- the reaction Ru(CH2CHCH2)2(cod)* + H* → Ru(CH2CHCH2)(cod)* + CH3CHCH2* on Ru(0001) precovered with 10.1 H per nm², 1.59 nm² cell, cod: 1,5-cyclooctadiene: harmonic transition-state theory on RPBE//rev-vdW-DF2 (remark: the search may have missed a lower arrangement of the layer; only an estimate, as no saddle converged; may be too fast, as any rise to the separated fragments isn't counted) log10 k_fwd (s⁻¹ per site, unit coverages) at 200 °C 1.6, log10 k_fwd (s⁻¹ per site, unit coverages) at 300 °C 3.8, log10 k_fwd (s⁻¹ per site, unit coverages) at 400 °C 5.3
- gallium vacancy near the interface of HfO2 with the (110) surface of GaAs, 3.3 Å into GaAs from interface 2, lower (110) face of GaAs against HfO2, site bonded to 4 As: TASK (remark: one site in one model; a metastable level in HSE06; the defect moves or rebonds away from this site; the same calculation in HSE06 missed its lab check) (+1/0) charge transition level above the VBM of GaAs 0.52 eV
- alpha-Al2O3 (R-3c), interstitial Al, net spin 0 μB at charge +1 and 1 μB at charge 0, in a metastable form at charge +1: r2SCAN (remark: a lower electronic state was found; such values missed their lab check) reorganisation energy λ for q = +1, starting at the q = 0 equilibrium geometry 2.24 eV, Huang–Rhys factor in charge state +1, starting from the geometry of charge state 0 39, effective harmonic phonon energy of the q = +1 potential energy curve in the +1/0 configuration coordinate diagram 52 meV, effective harmonic phonon energy of the q = 0 potential energy curve in the +1/0 configuration coordinate diagram 53 meV, emission linewidth at 0 K for hole capture by the 0 charge state 0.67 eV
- SiH2Cl2* → SiH2Cl* + Cl* on the Si-terminated NbSi2(10-12) surface with 3.9 N(CH3)2/nm² preadsorbed, periodic surface cell of 1.53 square nanometres: optB88-vdW//rev-vdW-DF2 (remark: the same calculation in rev-vdW-DF2 missed its lab check on clean surfaces' barriers; the barrier may be far too high, as the path may not begin at the reactant's lowest pose; the layer rearranges into a higher form than its reference, and a lower one may exist; getting through the layer probably has a higher barrier; the saddle is mainly another motion than the bond's breaking; further bonds break past the saddle) transition-state energy relative to the gas-phase reactant 0.20 eV
- the reaction Si3H8* → SiH3SiHSiH3* + H* on Si-terminated PtSi(011) (axes b < a < c) precovered with 15.8 Si per nm², 1.58 nm² cell: harmonic transition-state theory on RPBE//rev-vdW-DF2 (remark: the surface itself rearranges; the search may have missed a lower arrangement of the layer; the reactant is unbound in this method, so this means little) log10 of the forward rate constant in s⁻¹ at 200 °C 5.1, log10 of the forward rate constant in s⁻¹ at 300 °C 6.2, log10 of the forward rate constant in s⁻¹ at 400 °C 7.0
- Si, Au_Si-Mn_i complex, charge +1, spin 3/2, about C3v symmetry, nucleus: Si with 4 Si at 2.34 to 2.42 Å and 1 Mn at 2.51 Å, 2.51 Å from the atom with the most spin, mean of 3 alike: PBEsol on HSE06 geometries (remark: may be spin-contaminated; sensitive to the k-mesh) local spin population from Voronoi analysis 0.084 electrons
- c-BN, Si_B-V_N complex, charge 0, spin 1, about C3v symmetry, nucleus: B with 4 N at 1.55 to 1.57 Å, 4.22 Å from the atom with the most spin, mean of 6 alike: DD-PBE0 on HSE06 geometries isotropic component of the boron-11 hyperfine interaction 6.09 MHz, A_dip(¹¹B) (A∥ = A_iso + 2A_dip) 1.02 MHz, CQ(¹¹B) -0.08 MHz, local spin population from Voronoi analysis 0.014 electrons
- bare Mo(110), band of the twist of NH2 bonded to two Mo (mixed with the wag of NH2 bonded to two Mo; the higher in wavenumber of 2 such; one mode per cell) at the reacting site after the step N2H4 → NH2* + NH2* (N2H4 dissociates at its N-N bond), 1.1 nm² cell: PBEsol (remark: not checked against measurements; the product may have lower forms) per-cell infrared absorption intensity for light polarized normal to the surface 0.0 km/mol
- Y+V co-substituted Hf0.5Zr0.5O2 with the tetragonal P42/nmc structure (cation-site fractions: 9.38% Y, 9.38% V), fully relaxed, single Hf13Zr13Y3V3O64 SQS: r²SCAN+rVV10 (remark: not checked against measurements) polycrystalline bulk modulus in the Hill approximation 192 GPa, Hill-averaged shear modulus 48 GPa
- diamond (C), N_C-V_C complex, charge 0, spin 1/2, about Cs symmetry, nucleus: C with 3 C at 1.49 to 1.51 Å, 2.68 Å from the atom with the most spin: r²SCAN on HSE06 geometries (remark: may be spin-contaminated; in a test radical the isotropic part was over 25% off the all-electron value) isotropic HFCC for ¹³C -214 MHz, b(¹³C) (where A∥ = a + 2b) -55.6 MHz
- hexagonal La2O3, Sb_La defect, charge state -1, total spin 1/2, point group approx. Cs: HSE06 (remark: this charge is never the stable one) combined contribution of all lanthanum atoms to the net spin magnetisation 0.11 electrons, combined contribution of all oxygen atoms to the net spin magnetisation 0.42 electrons, combined contribution of all antimony atoms to the net spin magnetisation 0.47 electrons
- Al2Pt (Fm-3m), fluorite structure, (110)[1-10] shear, other stress components relaxed: r2SCAN (remark: past the first instability in r2SCAN) deformation energy (35% strain in shear) 243.8 meV/atom, deformation energy (38.5% strain in shear) 305.1 meV/atom, deformation energy (42% strain in shear) 379.3 meV/atom, deformation energy (42.9% strain in shear) 404.9 meV/atom
- TiZrPb2O6 (R3m), Rh_Ti defect: HSE06 zero-phonon line (ZPL) for electron capture at q = 0 2.93 eV, E_rel (e⁻ capture at q = 0) 0.75 eV, average vibrational quantum for electron capture by a centre of charge 0 77 meV, HR factor S, lower limit (e⁻ capture, charge state 0) 9.7, classical electron capture barrier for charge state 0 1.60 eV, vertical emission energy for radiative electron capture by the 0 state 2.19 eV
- adsorbate-free AlAs(001)-c(4×4)β, reaction Sb2(g) → Sb2* (adsorption of a growth species), computational cell spanning 1.28 nm^2: r²SCAN+rVV10 (remark: a bond of the slab itself opens; includes a rearrangement of the surface; its k-points omit Γ, so the gap may be too wide) highest occupied level of the slab with the molecule adsorbed, relative to vacuum -4.75 eV, LUMO level of the slab with the molecule adsorbed (vacuum level = 0) -3.68 eV
- bare monoclinic ZrO2(-111), Cl atom (in C2H6ClSi; bonded to Si, and to Zr of the surface) of reacted SiMe2Cl2 (split into C2H6ClSi (on O and Zr) and Cl (on Zr)), coverage 0.75 per nm²: r²SCAN ΔSCF on r²SCAN+rVV10 geometries (remark: its lab check passed, but had no case like this; other products may be lower) Cl 2p3/2 binding energy (referenced to the vacuum level of the adsorbate-free surface, calibrated to one measured line) 205.03 eV
- gas-phase dissociative ionization e⁻ + AsMe2(NEtMe) → AsMe2 + NEtMe⁺ (rearranged) + 2 e⁻: B2GP-PLYP-D3(BJ)//ωB97X-D3(BJ) (remark: not checked against measurements) 0 K thermochemical limit for the reaction 7.58 eV
- amorphous ZrO2 on amorphous Al2O3, O atom (bonded to 1 Al at 1.86 Å and 2 Zr at 2.09 to 2.14 Å; 2.3 Å from the defect's centre; 0.1 Å into the amorphous ZrO2 from the interface) at an O vacancy (charge +2; 1.8 Å into the amorphous ZrO2 from the interface) in a stack: r²SCAN ΔSCF on HSE06 geometries (remark: atoms' shifts narrowly missed their lab check; one small model of the interface; includes a wider rearrangement of the stack) O 1s BE shift vs. the same atom without the defect 0.80 eV
- amorphous SiO2 with 4.1 OH groups/nm², I atom (in a molecule with no bond to the surface; bonded to Si; one of 4 alike) of intact adsorbed SiI4, surface coverage 0.69 nm⁻²: HSE06 ΔSCF on r²SCAN+rVV10 geometries (remark: its lab check passed, but had no case like this; one small patch, and a learned potential made the glass; the surface is metastable, as it has a lower form) I 3d5/2 binding energy (referenced to the vacuum level of the adsorbate-free surface, calibrated to one measured line) 625.86 eV
- amorphous InGaZnO_x (In/Ga/Zn molar ratio 3/2/1), Zn atom (neighbours O at 1.83, 1.91 and 2.05 Å; nearest metal Ga at 3.13 Å; 2.4 Å from the defect) at an O vacancy (charge +2; the missing O was bonded to 2 In, 1 Ga and 1 Zn; nearest metals In at 2.3 Å, In at 2.3 Å, Ga at 2.3 Å, Zn at 2.4 Å and Ga at 3.6 Å): HSE06 on r²SCAN geometries (remark: such values missed their lab check; a learned potential made the glass; includes a lasting rearrangement of the glass; the sign means little, as η is near 1) ⁶⁷Zn quadrupole coupling C_Q (eQV_zz/h) 49.1 MHz, ηQ 0.93
- diffusion of the pair of substitutional S and a vacancy on Si sites along the coincidence interface of tetragonal WSi2(110) with Si-terminated 3C-SiC(111), matched at 4:9 surface cells, rotated by 0.2°, SiC strained by -1.7% and -2.5%: RPBE (remark: the same calculation in r2SCAN missed its lab check; an idealized interface) migration barrier along [-111] 1.98 eV, Em (in-plane, ⊥ [-111]) 1.98 eV, lowest-direction migration energy relative to bulk 0.82 eV, migration barrier in the easiest direction minus the bulk's, plus the segregation energy -0.53 eV
- hydroxylated wurtzite ZnO(10-10), with 3.0 terminal OH, 3.0 bridging OH and 3.0 H2O per nm², reaction O-H* + MoO2Cl2 → O-MoO2Cl* + HCl (first ligand exchange), computational cell spanning 1.34 nm^2: r²SCAN+rVV10 (remark: other bonds change too) ε_HOMO of the product slab relative to the vacuum level after removal of any volatile product -7.03 eV, E_LUMO − E_vac of the slab after reaction, with any gaseous byproduct removed -5.24 eV, net change over the step in the simulation cell's out-of-plane dipole (positive outwards, initial surface to final surface, any gas-phase product removed) -0.87 e Å
- ZrB2 (P6/mmm), Ta impurity, Δμi ≤ 0 and vacancy E_f ≥ 0 as the only bounds on the rich limits, no limits from other compounds: RPBE on r²SCAN geometries (remark: not checked against measurements; may not be converged with the cell's size; this route is in doubt) Q_int (equilibrium, Zr-rich, from the most stable site) 13.53 eV, Q_int (equilibrium, B-rich, from the most stable site) 16.51 eV
- beta-Si3N4 (P63/m), Al_Si-B_Si complex, charge -1, spin 1/2, about Cs symmetry, nucleus: N with 1 B at 1.63 Å, 1 Si at 1.78 Å and 1 Al at 1.90 Å, with the most spin: r²SCAN on HSE06 geometries ¹⁴N quadrupole coupling constant e²qQ/h 3.90 MHz, local spin population from Voronoi analysis 0.735 electrons
- gas-phase ligand-exchange reaction NiHCl + AlH3 → NiH2 + AlH2Cl: ωB97M-V//ωB97X-D3(BJ) (remark: not checked against measurements; a ground state's spin is unsure) ΔH_rxn at 298 K -15.9 kJ mol⁻¹, reaction Gibbs energy ΔrG at 100 °C and 1 bar -16.4 kJ mol⁻¹, reaction Gibbs energy ΔrG at 200 °C and 1 bar -16.6 kJ mol⁻¹, reaction Gibbs energy ΔrG at 300 °C and 1 bar -16.7 kJ mol⁻¹, reaction Gibbs energy ΔrG at 400 °C and 1 bar -16.9 kJ mol⁻¹
- Al2O3 (amorphous) on WSe2 (monolayer), O atom (bonded to 1 H at 0.96 Å and 1 Al at 1.76 Å with an angle of 111°; 2.9 Å from the defect's centre; 0.9 Å into the amorphous Al2O3 from the interface) at an O dangling bond (backed by one Al) (charge -1; 1.7 Å into the amorphous Al2O3 from the interface) in a stack: HSE06 on HSE06+D3(BJ) geometries (remark: one small model of the interface; includes a wider rearrangement of the stack; a bond of the stack has broken; the defect has rebonded away from its first site) IAO atomic charge of oxygen in the electronic ground state -0.89 e
- In-Zn-O in the amorphous phase (In:Zn at. ratio 1:5), Zn atom (bonded to 4 O; 2.35 Å from the defect) at an O vacancy holding one H (charge -1; as H on metal; the missing O was bonded to 1 In and 3 Zn; nearest metals Zn at 1.9 Å, Zn at 2.0 Å, Zn at 2.1 Å, In at 2.6 Å and Zn at 3.1 Å): LAK on r²SCAN geometries (remark: such values missed their lab check; a learned potential made the glass; metals trap two of the electrons, and in HSE06 such forms are almost never as stable as charge +1) ⁶⁷Zn quadrupole coupling C_Q (eQV_zz/h) 30.1 MHz
- Ba-doped polar orthorhombic Hf0.5Zr0.5O2 (Pca2₁) with Ba on 3.12% of cation sites and charge-compensating vacancies on 1.56% of O sites, film constrained in plane to the (111) net of the polar phase, biaxially strained by -1%, own lowest-energy orientation, alloy modeled by one Zr16Hf15BaO63 SQS: r²SCAN+rVV10 volume/cation 33.40 Å3, σin-plane, mean (+ tensile, − compressive) -4.0 GPa
- uncoated GaN(10-10) substrate, ordered monolayer of the sulfonic acid C6H6O3S (R-SO3H → RSO3* + H*, R = phenyl, H* on a surface anion), areal density 3.04 nm⁻², 1-molecule supercell: optB88-vdW on rev-vdW-DF2 geometries (remark: not checked against measurements) per-molecule reaction energy ΔEr (from the uncoated surface and gaseous reactant, ΔEr < 0 favorable) -4.27 eV
- cubic Sc2O3 (Ia-3), N on O's site next to a vacancy of Sc, in its lowest form at each charge: HSE06 (remark: not checked against measurements) lowest eigenvalue of the elastic dipole tensor in charge state +2, with the Fermi level at the VBM (positive for lattice expansion) 2.1 eV, P2 (principal elastic dipole components ordered P1 ≤ P2 ≤ P3, positive = expansive), q = +2, EF = E_VBM 6.0 eV, P1 in the +2 charge state for EF = Ev (elastic dipole principal values ordered P1 ≥ P2 ≥ P3, positive for dilatation of the crystal) 7.5 eV
- InP, Mg_In-V_P complex, charge +1, spin 1/2, about C3v symmetry, nucleus: In with 4 P at 2.55 to 2.59 Å, 4.03 Å from the atom with the most spin, mean of 3 alike: r²SCAN on HSE06 geometries (remark: this charge is never the stable one) local spin population from Voronoi analysis 0.006 electrons
- beta-Ga2O3 (C2/m), F on O's site next to Fe on Ga's site, charge 0, spin 2, on the O site with 3 Ga at a mean 1.91 Å and the Ga site with 6 O at a mean 2.00 Å, about C1 symmetry, nucleus: Fe with 5 O at 1.98 to 2.19 Å and 1 F at 2.26 Å, part of the defect and with the most spin: HSE06 local spin population from Voronoi analysis 3.700 electrons, l = 0 projected spin population in the atom's PAW sphere 0.019 electrons, Np↑ − Np↓ in the atom's PAW sphere 0.018 electrons, d contribution to the site's PAW-sphere spin magnetisation 3.633 electrons
- the reaction RhF6* → RhF5* + F* on Si-terminated MnP-type RhSi(011) (axes b < a < c) precovered with 7.6 I per nm², 1.58 nm² cell: optB88-vdW//rev-vdW-DF2 (remark: the same calculation in rev-vdW-DF2 missed its lab check on clean surfaces' barriers; the layer rearranges into a higher form than its reference, and a lower one may exist; any barrier to entering the layer is left out) transition-state energy relative to the gas-phase reactant -4.37 eV